Q: What does B2GP-PLYP-D3(BJ)//ωB97X-D3(BJ) give for the gas-phase dissociation SbHF → SbH + F (remark: not checked against measurements)?
A: The D_0 is 4.18 eV.

Q: What does ωB97M-V//ωB97X-D3(BJ) give for the gas-phase dissociation In(O2CH)2⁺ → In(O2CH) + O2CH⁺ (rearranged) (remark: not checked against measurements)?
A: The 0 K dissociation energy is 2.23 eV.

Q: What does LAK + Landauer transport give for the Cu_Ni substitutional defect at the (110) twin boundary of MnP-type NiSi (solute coverage of 1.47 nm⁻²) (remark: the same calculation in r2SCAN missed its lab check on pure metals' clean boundaries; may not be converged)?
A: The Δγ_GB (specific resistance change from the clean GB) is -0.040 fΩ m², the specific resistance is 1.15 fΩ m², the electron reflection coefficient R (mean) is 40.7 % and the Landauer conductance per unit area is 0.3551 ×10¹⁵ S/m².

Task: estimate the LDA + Kubo-Greenwood on PBEsol geometries result for randomly distributed Ti_Al substitutional defects in titanium aluminide [P4/mmm, tetragonal] (5.9 defects per 100 lattice sites, i.e. 12% of the Al sublattice, static lattice, directionally averaged) (remark: not checked against measurements).
Answer: ρ_0 86.9 μΩ·cm and residual resistivity per unit defect concentration 15 μΩ cm per % of sites

Task: estimate the HSE06 result for a Mg–H defect pair (Mg_{Al}–H_{i}) in sapphire (alumina) (lowest-energy configuration for each charge state) (remark: the pair may not be bound; not checked against measurements).
Answer: (2-/0) CTL above the VBM 6.03 eV, pressure coefficient of ε(0/-2) − E_V 13 meV/GPa and d(E_C − E_T)/dp, 0/-2 level 38 meV/GPa

Q: What does HSE06 (partly with r2SCAN force constants) + T-matrix and Boltzmann transport give for Gd on Si's site in 3C-SiC [F-43m] (charge -1, no free-carrier scattering, 1e20 defects/cm³, 300 K, relaxation-time approximation) (remark: the same calculation in r2SCAN missed its lab check on dopants that give free carriers; the defect's scattering is probably a little low; from a small supercell, whose images affect the defect strongly)?
A: The upper cutoff frequency for 50% of the cumulative phonon thermal conductivity is 6.1 THz and the mean free path below which phonons carry 50% of the heat is 86 nm.

Task: estimate the rev-vdW-DF2 result for decomposition of adsorbed Rh(C2H5)(PF3)2 to adsorbed Rh(PF3)2 and adsorbed C2H5 on the Rh(111) surface.
Answer: length of the breaking Rh-C bond in the transition state 2.38 Å, rigid-slab imaginary frequency at the first-order saddle point, given as a positive number 363 cm^-1, total net Bader charge of the adsorbed species in the TS geometry -0.10 e and E_ZPE(TS) − E_ZPE(IS) -0.09 eV

Task: estimate the r2SCAN+rVV10 result for In-substituted anatase TiO2 with 2 In on the Ti sublattice and 1 vacancy on the O sublattice per 24 f.u. (energetically preferred among the configurations studied, mechanically free, space group No. 25 (Pmm2)) (remark: not checked against measurements).
Answer: effective number of nearest neighbors around In 5.6, maximum atomic displacement of In relative to its ideal position 0.10 Å and maximum atomic displacement of O relative to its ideal position 0.50 Å

Q: What does r2SCAN+rVV10//rev-vdW-DF2 give for splitting of chemisorbed CCN into adsorbed C2 and a nitrogen adatom on Al-terminated RuAl(100) (remark: the same calculation in rev-vdW-DF2 missed its lab check; a much lower path may exist)?
A: The transition-state energy relative to the adsorbed reactant is 2.59 eV.

Q: What does LAK ΔSCF on r2SCAN geometries give for a Zn atom (neighbours O at 1.89, 1.91 and 2.20 Å; H at 1.65 Å; nearest metal Ga at 2.96 Å; 1.65 Å from the defect) at an O vacancy holding one H (charge +1; as H on metal; the missing O was bonded to 1 In, 1 Ga and 2 Zn; nearest metals Zn at 1.7 Å, Zn at 1.9 Å, Ga at 2.2 Å, In at 2.5 Å and Zn at 3.1 Å) in amorphous InGaZnO4 of low density (4.75 g/cm³) (remark: not checked against measurements; a learned potential made the glass; without the cell's charged background, about 0.2 eV higher per unit of positive charge)?
A: The ΔBE(Zn 2p) relative to the Zn mean in the defect-free film is 0.38 eV.

Task: estimate the r2SCAN on r2SCAN+rVV10 geometries result for oxygen substituting for nitrogen at the 180-degree domain wall on (10-10) in wurtzite AlN (zigzag IDB* kept flat while moving past a defect of charge +1, one per 94 Å² of wall, crystal biaxially strained by +4% in the basal plane) (remark: not checked against measurements).
Answer: energy barrier for moving the defect-free domain wall over the same wall area 2.039 eV

Task: estimate the rev-vdW-DF2 result for a single Y atom adsorbed on a suspended 2H-MoSe2 monolayer (remark: the same atoms are lower as another defect; not checked against measurements).
Answer: binding energy of the free neutral atom to the sheet (positive if bound) 2.08 eV

Q: What does PBEsol on HSE06 geometries give for an Al–O defect pair (Al_{Ga}–O_{i}) in monoclinic gallium oxide (charge -1, spin 1/2, on the Ga site with 6 O at a mean 2.00 Å, about C1 symmetry, nucleus: O with 2 Ga at 1.99 to 2.00 Å and 2 O at 2.12 to 2.13 Å, part of the defect and with the most spin) (remark: this charge is never the stable one)?
A: The isotropic ¹⁷O HFCC is -27.4 MHz, the A_dip(¹⁷O) (A∥ = A_iso + 2A_dip) is -97.9 MHz, the electric quadrupole interaction constant eQV_zz/h of O-17 is -7.57 MHz and the spin density integrated over the atom's Voronoi cell is 0.593 electrons.

Task: estimate the r2SCAN+rVV10 result for the reaction Mg(CH3CN)* + 2 Cl* → Mg vacancy + MgCl2(CH3CN)(g) at a top Mg atom (originally bonded to 5 Cl) on MgCl2(10-14) slab (periodic surface cell, 1.56 nm² in area) (remark: not checked against measurements).
Answer: E_des(etch product) 3.16 eV

Task: estimate the r2SCAN+rVV10 result for (Al,Nb)-codoped HfO2 in the non-polar Pbcn phase, with Al on 12.5% and Nb on 12.5% of cation sites (cell and ions relaxed to zero stress, single Hf24Al4Nb4O64 SQS cell) (remark: not checked against measurements).
Answer: pseudocubic short-axis length 4.833 Å, median of the three pseudocubic lattice parameters 5.116 Å and pseudocubic long-axis length 5.645 Å

Task: estimate the PBEsol result for HfO2 [P21/c] (baddeleyite structure, axes a < b < c, β = 100°, in compression along [010], other stresses relaxed) (remark: not checked against measurements; in r2SCAN an instability sets in before the peak).
Answer: theoretical compressive strength at the first true-stress peak 29.0 GPa and compressive ε_eng at σ_peak 11 %